DFT results

r²SCAN+rVV10 with HSE06 band edges gives an interstitial Co atom (Co_i) in 1T-HfS2 (#164) (remark: a lower state may be missing; a further charge may be stable) a highest stable charge state of 2 e and a lower limit of the stable charge states of -1 e.
r²SCAN-D4//ωB97X-D3(BJ) gives the gas-phase dissociative electron attachment e⁻ + TiH(vinyl)3 → Ti(vinyl)3⁻ (rearranged) + H (remark: not checked against measurements; a ground state's spin is unsure) a thermochemical onset at 0 K of 2.05 eV.
r²SCAN ΔSCF on r²SCAN+rVV10 geometries gives an F atom (bonded to Xe) of intact adsorbed XeF2 on clean (101)-oriented anatase-type TiO2 surface (adsorbate coverage of 0.86 per nm²) (remark: not checked against measurements; at best metastable, as a reacted form is lower) an initial-state contribution to the F 1s core-level shift relative to F bonded to Xe in gas-phase XeF2 of 1.25 eV.
r²SCAN on r²SCAN+rVV10 geometries predicts that a Hf atom (bonded to 4 Cl, and to 2 O of the surface) of intact adsorbed HfCl4 on bare (1-102) surface of α-Al2O3 (adsorbate coverage of 0.82 per nm²) has a Bader atomic charge q(Hf) in the electronic ground state of 2.47 e, a final-state partial charge on Hf from Bader analysis, including the charge of the core hole of 2.48 e and an adsorbate Bader electron gain in the core-hole state (overstates charge transfer) of 0.37.
r²SCAN+rVV10 predicts that a Cl atom (bonded to Sn; accepting an H bond from O; one of 3 alike) of intact adsorbed SnCl4 on amorphous HfO2 with 6.7 OH groups/nm² (adsorbate coverage of 0.84 per nm²) (remark: one small patch, and a learned potential made the glass) has a length of the Cl–Sn bond of 2.42 angstrom, a H···A hydrogen-bond length (accepted from O) of 2.21 angstrom and a height h above the top non-H atom of the adsorbate-free slab of 0.6 angstrom.
r²SCAN+rVV10 gives the etch step *AsH + HF(g) → F (on 1 Ga) + *AsH-H (HF splitting its H-F bond; once the site has reacted with 1 HF) on pristine GaAs(110) (A_cell = 1.35 nm²) (remark: not checked against measurements) an intrinsic activation barrier (referenced to the adsorbed reactants) of 1.31 eV, a ΔE_TS vs. isolated reactants of 0.34 eV and a reverse activation energy of 0.41 eV.
GGA-PBEsol gives Ag2 cluster adsorbed on clean RuO2(110) (no chemical reaction with the support) (remark: the same calculation in r2SCAN+rVV10 missed its lab check; the slab's magnetism may be an artefact) a heaped or upright minus flat-lying energy difference of 1.65 eV.
r²SCAN+rVV10 on rev-vdW-DF2 geometries gives an ordered monolayer of the alcohol C8H18O (R-OH → RO* + H*, R = octyl, H* on a surface anion) on clean hexagonal La2O3(0001) slab (Γ = 4.99 molecules nm⁻², 2/cell) (remark: not checked against measurements; includes a rearrangement of the surface) an energy change per molecule on reaction of the gas with the uncoated surface (negative if energy is released) of -1.87 eV.
ωB97X-D3(BJ) predicts that the product complex of the gas-phase abstraction Ni(tmeda)Cl2 + O → Ni(CH3N(CH2)CH2CH2N(CH3)CH3)Cl2 + OH (triplet; tmeda: tetramethylethylenediamine) (remark: spin-contaminated) has a length of the C–H bond that is cleaved in the reaction of 3.75 angstrom, a MBO(C–H) for the bond broken during the reaction of 0.00, an O–H distance (bond formed in the reaction) of 0.97 angstrom and a MBO(O–H) for the bond formed during the reaction of 0.96.
HSE predicts that a Si vacancy near the interface of SiO2 on Si(001) (model 3) (0.5 Å into the Si from interface 1, at a site bonded to 4 Si) (remark: one site in one model; shallow levels aren't counted; includes a wider rearrangement of the stack) has a stable charge q for E_V ≤ E_F ≤ E_C of Si of 0.00 e.
r²SCAN ΔSCF gives an O atom (bonded to 5 Al at 1.97 to 2.13 Å; 4.7 Å into the amorphous Al2O3 from the electrode's outer plane) in a stack of amorphous Al2O3 between Pt(111) electrodes (remark: atoms' shifts narrowly missed their lab check; one small model of the interface; the oxide's binding energies are probably too high) an O 1s BE (vs. E_F, calibrated to one measured line) of 530.84 eV.
DD-RSH-CAM predicts that a Re-for-Ga substitution (Re_Ga) in alpha-Ga2O3 has a nearest-neighbour Re–O distance, charge state +4 of 1.76 angstrom, a magnitude of the Re displacement from its lattice site for defect charge +4 of 0.10 angstrom, a nearest-neighbour Re–O distance, charge state +3 of 1.74 angstrom, a magnitude of the Re displacement from its lattice site for defect charge +3 of 0.09 angstrom, a nearest-neighbour Re–O distance, charge state +2 of 1.87 angstrom and a magnitude of the Re displacement from its lattice site for defect charge +2 of 0.09 angstrom.
rev-vdW-DF2 predicts that the elementary step CH3OH* + O* ⟶ CH3O* + OH* on O-precovered Ru(0001) at 9.8 O per nm² (slab cell with a surface area of 1.02 nm²) (remark: this method missed its lab check on clean surfaces' barriers) has a ΔE‡ from the separately adsorbed reactants of 0.39 eV, a reverse barrier height, E_b,rev, from products at infinite separation on the surface of 0.12 eV and a coverage-induced shift of the transition-state energy from its clean-surface value, both relative to the gas phase of 0.44 eV.
HSE06 on r²SCAN geometries gives a Zn atom (bonded to 4 O; 2.74 Å from the defect) at interstitial H (charge +1; as a hydroxyl; nearest metals Zn at 2.4 Å, Zn at 2.4 Å, Zn at 2.7 Å, In at 2.8 Å and Ga at 2.9 Å) in amorphous InGaZnO4 of low density (5.24 g/cm³) (remark: such values missed their lab check; a learned potential made the glass; includes a lasting rearrangement of the glass) an electric quadrupole interaction constant C_Q(⁶⁷Zn) of -23.1 MHz.
r²SCAN with half a core hole gives an O atom (neighbours Ga at 1.80 Å (which has 4 O), Ga at 2.04 Å (5 O), In at 2.14 Å (6 O)) in amorphous InGaZnO_x (In/Ga/Zn molar ratio 1/4/1) (quenched, defect-free, sample ID 1, 1 eV broadening applied, energy calibrant: measured ZnO peak) (remark: such values missed their lab check; a learned potential made the glass) an E_onset (O K-edge, σ = 0.25 Mb) of 531.83 eV, an intensity-weighted mean energy of the O K-edge absorption (528–548 eV) of 538.90 eV, an O K-edge XANES peak energy (peak 1 of 4) of 534.9 eV, an E_peak (O K-edge XAS, 2nd of 4 peaks) of 538.2 eV, an E_peak (O K-edge absorption, peak 3 of 4) of 539.7 eV and an O K-edge XANES peak energy (peak 4 of 4) of 544.8 eV.
PBEsol ΔSCF on r²SCAN+rVV10 geometries predicts that an O atom (in O3; bonded to O, and to Cl of the surface) of reacted O3 (turned into ClO3 (with Cl from the slab, on Si)) on (101)-oriented α-cristobalite SiO2 with 4.9 × 10¹⁴ surface Cl atoms/cm² (adsorbate coverage of 0.61 per nm²) (remark: its lab check passed, but had no case like this; other products may be lower; less sure, as electrons probably drifted into a level that the hole pulls down) has an O 1s binding energy (referenced to the vacuum level of the adsorbate-free surface, calibrated to one measured line) of 541.19 eV and an O 1s CLS relative to the substrate component of 2.79 eV.